Task: estimate the r2SCAN+rVV10 result for monoclinic Cs2ThPuS4 [P2/m].
Answer: electrons per atom (filled shells, Pu 5f) 5.5, band centre from the Fermi level (filled shells, Pu 5f) -0.74 eV, electrons per atom (filled shells, S 3p) 4.7 and band centre from the Fermi level (filled shells, S 3p) -4.04 eV

Q: What does r2SCAN give for orthorhombic SrGa [Cmcm]?
A: The electrons per atom (filled shells, Ga 4s) is 1.4, the band centre from the Fermi level (filled shells, Ga 4s) is -5.84 eV, the electrons per atom (filled shells, Ga 4p) is 2.9 and the band centre from the Fermi level (filled shells, Ga 4p) is -1.43 eV.

Q: What does r2SCAN+rVV10 give for CaYInCl6 [P-31c]?
A: The electrons per atom (filled shells, Y 4d) is 1.6, the electrons per atom (filled shells, In 5s) is 2.0, the band centre from the valence band top (filled shells, In 5s) is -1.79 eV, the electrons per atom (filled shells, In 5p) is 0.7, the electrons per atom (filled shells, Cl 3p) is 5.5 and the band centre from the valence band top (filled shells, Cl 3p) is -2.80 eV.

Q: What does r2SCAN give for orthorhombic Y2PdAu3 [Pmm2]?
A: The electrons per atom (filled shells, Y 4d) is 2.0, the band centre from the Fermi level (filled shells, Y 4d) is -2.80 eV, the electrons per atom (filled shells, Pd 4d) is 9.4, the band centre from the Fermi level (filled shells, Pd 4d) is -2.90 eV, the electrons per atom (filled shells, Au 5d) is 9.6 and the band centre from the Fermi level (filled shells, Au 5d) is -4.81 eV.

Q: What does r2SCAN give for MgAg14Sn [P4/mmm]?
A: The electrons per atom (filled shells, Ag 4d) is 9.9, the band centre from the Fermi level (filled shells, Ag 4d) is -4.91 eV, the electrons per atom (filled shells, Sn 5s) is 1.6, the band centre from the Fermi level (filled shells, Sn 5s) is -7.67 eV, the electrons per atom (filled shells, Sn 5p) is 3.3 and the band centre from the Fermi level (filled shells, Sn 5p) is -3.54 eV.

Q: What does r2SCAN give for tetragonal Nb5GaGe2 [I4/mcm]?
A: The electrons per atom (filled shells, Nb 4d) is 4.3, the band centre from the Fermi level (filled shells, Nb 4d) is -2.15 eV, the electrons per atom (filled shells, Ga 4s) is 1.0, the band centre from the Fermi level (filled shells, Ga 4s) is -7.31 eV, the electrons per atom (filled shells, Ga 4p) is 2.3 and the band centre from the Fermi level (filled shells, Ga 4p) is -3.19 eV.

Task: estimate the r2SCAN+U result for monoclinic Ac2Cu2O5 [C2/m].
Answer: electrons per atom (filled shells, O 2p) 4.8 and band centre from the valence band top (filled shells, O 2p) -2.04 eV

Q: What does r2SCAN give for cubic K4CePa3O12 [Im-3m]?
A: The electrons per atom (filled shells, Pa 6d) is 1.7, the band centre from the Fermi level (filled shells, Pa 6d) is -2.64 eV, the electrons per atom (filled shells, Pa 5f) is 1.5, the band centre from the Fermi level (filled shells, Pa 5f) is -1.45 eV, the electrons per atom (filled shells, O 2p) is 4.7 and the band centre from the Fermi level (filled shells, O 2p) is -1.61 eV.

Q: What does r2SCAN+U give for orthorhombic CuFeAlO4 [C2221]?
A: The electrons per atom (filled shells, O 2p) is 5.2 and the band centre from the valence band top (filled shells, O 2p) is -3.26 eV.

Q: What does r2SCAN give for cubic ScNi4Sb [F-43m]?
A: The electrons per atom (filled shells, Sc 3d) is 2.0, the band centre from the Fermi level (filled shells, Sc 3d) is -2.76 eV, the electrons per atom (filled shells, Ni 3d) is 8.9, the band centre from the Fermi level (filled shells, Ni 3d) is -2.00 eV, the electrons per atom (filled shells, Sb 5s) is 1.6 and the band centre from the Fermi level (filled shells, Sb 5s) is -10.67 eV.

Q: What does r2SCAN+U give for orthorhombic CrCl2 [Pnnm]?
A: The electrons per atom (filled shells, Cr 3d) is 4.6, the band centre from the valence band top (filled shells, Cr 3d) is -1.66 eV, the electrons per atom (filled shells, Cl 3p) is 5.5 and the band centre from the valence band top (filled shells, Cl 3p) is -3.67 eV.

Q: What does r2SCAN give for Ni2ZrSb [P63/mmc]?
A: The electrons per atom (filled shells, Sb 5p) is 3.7 and the band centre from the Fermi level (filled shells, Sb 5p) is -4.37 eV.